* the reaction AlH2I* → AlHI* + H* on Mo(110): harmonic transition-state theory on rev-vdW-DF2 (remark: this method missed its lab check on barriers) reactive sticking coefficient at 300 °C (log10) 0.0
* reaction Ru(EtCp)2* → Ru(EtCp)* + (EtCp)* on Ru(0001) precovered with 5.0 O per nm², slab cell with a surface area of 1.59 nm²: harmonic transition-state theory on optB88-vdW//rev-vdW-DF2 (remark: the same calculation in rev-vdW-DF2 missed its lab check on clean surfaces' barriers; a lower path, on which other bonds change too, may exist; the path may rise further; any barrier to entering the layer is left out; only an estimate, as no saddle converged; may be too fast, as any rise to the separated fragments isn't counted) log10(sr) at 300 °C, with sr the reactive sticking coefficient without blocking by the layer -6.4